Calculated properties

Formula & Symmetry & System & Method & Remark & Critical defect concentration for a 10% drop in κ$_L$ at room temperature [per cm³] & Critical defect concentration for a 50% drop in κ$_L$ at room temperature [per cm³] \\
\hline
β-SiC & - & In dopant on a C site, defect charge +2, spin moment 3 μ$_B$, phonon-electron scattering not included & HSE06 (partly with r2SCAN force constants) + T-matrix and Boltzmann transport & the same calculation in r2SCAN missed its lab check on dopants that give free carriers; the defect's scattering is probably a little low; leaves out scattering by the defect's spin or reorientation; may not be converged in the phonon mesh; from a small supercell, whose images affect the defect strongly & 3e+18 & 4.2e+19 \\
diamond cubic Si & Fd-3m & substitutional Ta, neutral charge state with 1 unpaired electron & HSE06 (partly with r2SCAN force constants) + T-matrix and Boltzmann transport & the same calculation in r2SCAN missed its lab check; leaves out scattering by the defect's spin or reorientation; rough, as its electronic state depends on the k-points & 1.1e+18 & 2.9e+19 \\
cubic diamond (C) & - & substitutional F, defect charge +2, spin moment 1 μ$_B$, phonon-electron scattering not included & PBEsol (partly with r2SCAN force constants) + T-matrix and Boltzmann transport & the same calculation in r2SCAN missed its lab check on dopants that give free carriers; leaves out scattering by the defect's spin or reorientation; from a small supercell, whose images affect the defect strongly; rough, as a distortion around the defect is nearly unstable; rough, as it relaxed to another structure than r2SCAN's; that move may be an artifact of one k-point & 2.1e+18 & 2.7e+19 \\
corundum (Al$_2$O$_3$) & - & Cd dopant on an Al site, q = -1, without phonon-carrier scattering, orientational average & PBEsol (partly with r2SCAN force constants) + T-matrix and Boltzmann transport & the same calculation in r2SCAN missed its lab check on dopants that give free carriers; the defect's scattering is probably a little low; may not be converged in the phonon mesh & 1.9e+19 & 3.7e+20 \\